DFT results

amorphous InGaZnO<sub>4</sub> (a-InGaZnO<sub>4</sub>), O atom (bonded to 2 Ga and 1 Zn; 2.65 Å from the defect) at interstitial H (charge -1; as H on metal; nearest metals Zn at 1.7 Å, Zn at 1.8 Å, Ga at 3.0 Å, Ga at 3.0 Å and Zn at 3.2 Å); LAK on r2SCAN geometries (remark: such values missed their lab check; a learned potential made the glass; usually not the lowest form at this charge); ¹⁷O quadrupole coupling constant (C_Q) 4.64 MHz